First-principles data

| Formula | Symmetry | Case | Functional | Remark | Result |
|---|---|---|---|---|---|
| O vacancy with extra F near the Si(001)/SiO2 interface, model 3 | - | 0.4 angstroms inside the SiO2 (amorphous) from interface 1 | HISS | one site in one model; one charge is only metastable; the passivant doesn't stay bonded at the defect; its rebonding leaves an atom further out short of a bond; its depth differs with its charge; the same calculation in HSE06 missed its lab check | transition level above valence band of Si (0/-1) 1.42 eV |
| the reaction SiICH2CHCH2* → SiCH2CHCH2* + I* on Co/Si-terminated CoSi2(110) | - | - | rev-vdW-DF2 | not checked against measurements; the surface itself rearranges | reaction energy (each species adsorbed separately) -0.11 eV |
| gas-phase dissociative electron attachment e⁻ + CrO2(OH)(OtBu) → CrO(OH)(OtBu)⁻ + O | - | - | PBE0-D3(BJ)//ωB97X-D3(BJ) | not checked against measurements; the double hybrid and the other functionals disagree | thermochemical threshold energy at 0 K 2.43 eV |
| RuAl | Pm-3m | randomly placed interstitial B atoms, 6.1 per 100 lattice sites, atoms at rest, averaged over directions | LDA + Kubo-Greenwood on PBEsol geometries | not checked against measurements | residual resistivity 18.8 μΩ cm; residual resistivity per defect concentration 3.1 μΩ cm per % of sites |